Computed values

Within r2SCAN+U, O7 Th2 W2 (Fd3̄m) is found to have an incompressibility of 204 GPa.

potassium ferrite (Pbca) was studied in r2SCAN+U, where its incompressibility equals 58 GPa.

Within PBEsol, FeB-type TiSi (Pnma) is found to have an incompressibility of 156 GPa.

Al2 Co1 (C2/m) was studied in r2SCAN, where its incompressibility equals 139 GPa.

Within r2SCAN+rVV10, Ag2GeMo2S3 (Pm) is found to have an incompressibility of 101 GPa.

Al1 Mn1 O1 Ru1 Zr3 (F4̄3m) was studied in r2SCAN, where its incompressibility equals 153 GPa.

Au1 Pd1 V1 (Imm2) was studied in LDA, where its incompressibility equals 233 GPa.

Within r2SCAN, In2 Pb1 S4 (Cmcm) is found to have an incompressibility of 69 GPa.

Ge1 O4 Ti1 (Cmcm) was studied in r2SCAN, where its incompressibility equals 107 GPa.

Al1 Mn8 Ti7 (Pm3̄m) was studied in r2SCAN, where its incompressibility equals 79 GPa.

Ba2 Be3 Cs3 F13 (P6₃/m) was studied in r2SCAN, where its incompressibility equals 39 GPa.

B2 Fe1 Mn1 Y1 (I4̄m2) was studied in r2SCAN, where its incompressibility equals 126 GPa.